With ωB97M(2) with measured sublimation enthalpies, we obtain for the reaction 3 AlH3(N(CH3)3)(g) + MoF6(g) → Mo(s) + 3 AlHF2(g) + 3 N(CH3)3(g) + 3 H2(g) (remark: the same calculation in ωB97M-V missed its lab check) an enthalpy of reaction at 298 K of -6.60 eV. With ωB97M(2) with measured sublimation enthalpies and rev-vdW-DF2's formation energy of the solid, we obtain for the reaction 3 Rh(CH2CHCH2)3(g) + 4 SiH4(g) → Rh3Si4(s) + 9 CH3CHCH2(g) + 7/2 H2(g) (remark: the same calculation in ωB97M-V missed its lab check) an enthalpy of reaction at 298 K of -10.86 eV.